Ga2Pt4Sr [#136] by r²SCAN → N(EF) 0.38 per eV per atom
RbMoO6As [#70] by r²SCAN → K/μ 1.84, longitudinal sound velocity 4.14 km/s, transverse wave speed cT 2.32 km/s, mean sound speed 2.58 km/s, T_Debye 304 K, lower limit of lattice thermal conductivity 0.77 W/m·K